formula; space group; case; method; remark; result
monoclinic gallium sesquioxide; -; Al substitutional on Ga paired with a Li substitutional on Ga, charge 0, spin 1, on the Ga site with 4 O at a mean 1.84 Å and the Ga site with 6 O at a mean 2.00 Å, about C1 symmetry, nucleus: O with 1 Ga at 1.90 Å, 1 Al at 1.94 Å and 1 Li at 1.98 Å, 3.06 Å from the atom with the most spin; PBEsol on HSE06 geometries; -; "isotropic ¹⁷O hyperfine coupling a -15.2 MHz; axial ¹⁷O hyperfine coupling b (A∥ = a + 2b) -46.5 MHz; quadrupole coupling eQVzz/h of ¹⁷O -8.01 MHz; net spin on the atom (in its Voronoi cell) 0.611 electrons"
theta-aluminum(III) oxide; -; Hf substitutional on Al paired with interstitial H, charge +1, spin 1/2, on the Al site with 6 O at a mean 1.93 Å, about Cs symmetry, nucleus: O with 2 Al at 1.77 to 1.82 Å and 1 Hf at 2.02 Å, 2.4 Å from the atom with the most spin, mean of 2 alike; PBEsol on HSE06 geometries; this charge is never the stable one; "isotropic ¹⁷O hyperfine coupling a -39.0 MHz; axial ¹⁷O hyperfine coupling b (A∥ = a + 2b) -9.59 MHz; quadrupole coupling eQVzz/h of ¹⁷O -1.66 MHz; net spin on the atom (in its Voronoi cell) 0.067 electrons"
monoclinic ZrO2; P21/c; F on O's site next to Ge on Zr's site, charge 0, spin 1/2, on the O site with 3 Zr at a mean 2.09 Å, about C1 symmetry, nucleus: O with 1 Ge at 1.89 Å and 3 Zr at 2.18 to 2.32 Å, 1.89 Å from the atom with the most spin; PBEsol on HSE06 geometries; this charge is never the stable one; "isotropic ¹⁷O hyperfine coupling a -28.9 MHz; axial ¹⁷O hyperfine coupling b (A∥ = a + 2b) -6.94 MHz; quadrupole coupling eQVzz/h of ¹⁷O -3.54 MHz; net spin on the atom (in its Voronoi cell) 0.047 electrons"
bixbyite diindium trioxide; Ia-3, No. 206; Os substitutional on In, charge +2, spin 3/2, on the In site with 6 O at a mean 2.18 Å, about S6 symmetry, nucleus: O with 4 In at 2.16 to 2.21 Å, 4.49 Å from the atom with the most spin, mean of 6 alike; r2SCAN on HSE06 geometries; in a test radical the isotropic part was over 25% off the all-electron value; "isotropic ¹⁷O hyperfine coupling a -0.42 MHz; axial ¹⁷O hyperfine coupling b (A∥ = a + 2b) -0.20 MHz"